compound  case  theory  remark  result
the reaction HF* → F* + H* on Mo(321) precovered with 10.8 F per nm²  1.11 nm² cell  optB88-vdW//rev-vdW-DF2  the same calculation in rev-vdW-DF2 missed its lab check on clean surfaces' barriers; the barrier may be too high, as the path starts above the reactants' lowest state  intrinsic activation energy of the surface step, from the adsorbed reactant 0.72 eV; reverse activation energy relative to the separately adsorbed products 1.41 eV; apparent activation energy relative to the gas-phase reactant 0.43 eV
splitting of chemisorbed SiClF3 into adsorbed SiF3 and a chlorine adatom on Si-terminated Mo3Si(110)  -  RPBE//rev-vdW-DF2  the reactant is unbound in this method, so this means little  intrinsic activation energy of the surface step, from the adsorbed reactant 0.72 eV
the reaction Ta(CH3NCH2)* → Ta* + CH3NCH2* on Si-terminated TaSi2(10-12)  -  RPBE//rev-vdW-DF2  -  intrinsic activation energy of the surface step, from the adsorbed reactant 2.10 eV
CH2CH_ad → C2H2_ad + H_ad on RhSi(011) (MnP-type, Si-terminated, axes b < a < c)  -  r²SCAN+rVV10//rev-vdW-DF2  the same calculation in rev-vdW-DF2 missed its lab check  intrinsic activation energy of the surface step, from the adsorbed reactant 1.10 eV